Simulation summary

Crystal  Symmetry  Case  Functional  Remark  Result
bulk cubic P-43m ZrO2  -  -  one-shot HSE06 on r²SCAN+rVV10 orbitals and geometries  not checked against measurements  E_rel (reference: bulk monoclinic P21/c) 126.6 meV per cation
gaseous InMe(SiH3)  -  name: methyl(silyl)indium  ωB97X-D3(BJ)  -  Hirshfeld partial charge on indium 0.32 e; Hirshfeld charge of the methyl ligand -0.19 e; silyl Hirshfeld charge -0.12 e; Hirshfeld Nα − Nβ for the In atom 0.69; Hirshfeld spin on the Me ligand 0.12; Hirshfeld spin population (Nα − Nβ) of the SiH₃ moiety 0.19
amorphous HfO2 with 6.7 OH per nm²  -  reaction [C6H5S]* + HfCl4 → Cl* + [C6H5S]HfCl3 at a full inhibitor layer of benzenethiol (bound by PhSH + OH* → C6H5S* + H2O; 4.2 per nm²), 1.19 nm² cell  ωB97M-V//r²SCAN+rVV10  not checked against measurements; in the adsorbed product the ligand only bridges to the surface; one patch of a glass that a learned potential made; other bonds change too  ΔEr for forming the adsorbed products from the non-interacting reactants -0.77 eV
electron-induced heterolytic cleavage SnH(CF3) → Sn(CF3)⁺ + H⁻ in the gas phase  -  -  r²SCAN-D4//ωB97X-D3(BJ)  not checked against measurements  reaction threshold energy from thermochemistry at 0 K 9.66 eV
amorphous Al2O3 with 7.2 OH/nm²  -  reaction O-H* + BuCCH → O-(BuCCH·H)* (BuCCH = 1-hexyne), 1.11 nm² cell  r²SCAN+rVV10  this method missed its lab check on barriers; includes a surface proton's move; one patch of a glass that a learned potential made; other bonds change too; the slab has a lower form  activation barrier relative to the adsorbed state 1.40 eV
molybdenum disilicide (MoSi2)  I4/mmm  free-standing 0.59 nm thick (101) film, 6 atomic layers, both faces Si-terminated and cut 0.99 Å above the next Mo layer, with 7.4 Cl atoms/nm² adsorbed in an ordered layer on the top face, 300 K, current along [010]  PBEsol on rescaled r²SCAN geometries  not checked against measurements; the adsorbed atoms are so close that they probably repel and overlap  width-normalized ballistic conductance at ΔEF = -0.2 eV 3.22 G₀/nm; width-normalized ballistic conductance at ΔEF = -0.1 eV 3.18 G₀/nm; width-normalized ballistic conductance at ΔEF = +0.1 eV 3.11 G₀/nm; width-normalized ballistic conductance at ΔEF = +0.2 eV 3.31 G₀/nm
interstitial H in amorphous In-Ga-Zn oxide (In:Ga:Zn = 2:1:2)  -  charge -1, with H bonded to Zn at 1.83 Å, In at 1.88 Å, and 2.54 Å from the nearest O  r2SCAN  a learned potential made the glass; this method's wavenumbers just missed their lab check  highest harmonic vibrational frequency of H 1378 1/cm; Bader charge on H -0.43 e
InGaZnO4 in the amorphous state  -  O atom (neighbours Zn at 1.86 Å (which has 3 O), Ga at 1.87 Å (4 O), Ga at 1.91 Å (4 O); 2.46 Å from the defect) at an O vacancy (charge 0; the missing O was bonded to 2 Ga and 2 Zn; nearest metals Ga at 1.4 Å, Zn at 1.6 Å, Zn at 2.3 Å, Ga at 2.4 Å and Zn at 3.5 Å), 1 eV broadening, energy scale calibrated to ZnO's measured peak  r²SCAN with a full core hole  not checked against measurements; a learned potential made the glass  σ_peak (O K-edge absorption, 1st of 4 peaks) 1.24 Mb; σ_peak (O K-edge, 2nd of 4 peaks) 1.09 Mb; photoabsorption cross-section σ at the 3rd of 4 O K-edge peaks 0.63 Mb; photoabsorption cross-section σ at O K-edge peak 4 of 4 0.45 Mb
rutile titanium dioxide  -  Mn interstitial defect  r2SCAN  this charge state isn't settled  Bader charge of the Mn atom in charge state +3 1.77 e
clean (0001) surface of ruthenium  -  acetone adsorbed, 1.01 nm² cell, gas at 10 Pa  transition-state theory on optB88-vdW//r²SCAN+rVV10  not checked against measurements  common logarithm of the fraction of sites occupied by the intact molecule at equilibrium at 250 °C, disregarding reactions -4.4
gas-phase reaction IrCl(CO)3 + N2H4 → Ir(NH2NH)(CO)3 + HCl  -  -  ωB97X-D3(BJ)  -  change in entropy from reactants to products at 298 K and 1 bar -14.2 J/(mol K); ZPE contribution to the enthalpy of reaction -11.8 kJ/mol
amorphous WO3 with 4.1 OH/nm² (model of the native oxide on W)  -  inhibitor layer of pyridine (bound by pyridine + H* → C5H6N*), 1.46 nm² cell  rev-vdW-DF2//r²SCAN+rVV10  r2SCAN+rVV10 missed its lab check on layers' densities and losses; one patch of a glass that a learned potential made; this layer may not form  coverage-dependent reaction energy per added molecule (0 to 0.7 molecules per nm²) -1.32 eV
Si substituting for Al at the coincidence interface of NiAl(110) with O-terminated α-quartz SiO2(0001)  -  one solute atom per 1.74 nm², matched at 15:8 surface cells, rotated by 30°, SiO2 strained by 2.9% and 0.8%  PBEsol  the same calculation in r2SCAN missed its lab check; an idealized interface, with no sites tried inside the SiO2; the partner has distorted; the conductor would break within itself first; the fracture surfaces are metastable; the bare oxygen-rich face may have a lower form  change in ideal work of separation per segregant atom, Rice-Wang thermodynamic model, segregant on the NiAl fracture surface (negative if embrittling) 0.09 eV
OH-terminated α-cristobalite SiO2(101) with 4.9 OH nm⁻² as single silanols  -  reaction O-AlCl2* + OH → O-AlCl(OH)* + Cl (ligand's substitution by a radical; following O-H* + AlCl3 → O-AlCl2* + HCl; the grafted Al is bonded to one O and one OH of the surface), 1.63 nm² cell  transition-state theory on r²SCAN+rVV10  not checked against measurements; an electron probably moves on adsorption; the products lie above the transition state; the surface has already gained unpaired spins  log10 of the rate constant (s⁻¹) for reaction from the adsorbed state at 100 °C 9.6; log10 of the rate constant (s⁻¹) for reaction from the adsorbed state at 200 °C 10.2; log10 of the rate constant (s⁻¹) for reaction from the adsorbed state at 300 °C 10.5; log10 of the rate constant (s⁻¹) for reaction from the adsorbed state at 400 °C 10.8
clean (110) surface of tungsten  -  reaction [C4H3N]H* + Hf(NMe2)4 → [C4H3N]Hf(NMe2)3* + HNMe2 (Hf(NMe2)4 = tetrakis(dimethylamido)hafnium) at a full inhibitor layer of pyrrole (bound by pyrrole → C4H4N* + ½ H2; 4.7 per nm²), less one molecule per cell,, 1.48 nm² cell  r²SCAN+rVV10  -  atoms-in-molecules (AIM) charge of the reacting H atom at the transition state 0.49 e; atoms-in-molecules (AIM) charge of the reacting Hf atom at the transition state 2.39 e
otherwise hydrogen-terminated Si(001) 2x1 surface  -  reaction SiHCl3(g) → SiHCl2* + Cl* (dissociative adsorption; SiHCl2 goes to the C atom and Cl to the Si atom) at the two atoms of one dimer (bare Si and bare C), 2.36 nm² cell  transition-state theory on ωB97M-V//r²SCAN+rVV10  r2SCAN+rVV10 missed its lab check on barriers  log10 of the number of barrier crossings per second per free site from the gas at 1 Torr, 400 °C 2.9; log10 of the number of barrier crossings per second per free site from the gas at 1 Torr, 600 °C 2.6; log10 of the number of barrier crossings per second per free site from the gas at 1 Torr, 800 °C 2.4; log10 of the number of barrier crossings per second per free site from the gas at 1 Torr, 1000 °C 2.4; log10 of the rate constant in s⁻¹ from the adsorbed state at 400 °C 10.4; log10 of the rate constant in s⁻¹ from the adsorbed state at 600 °C 10.7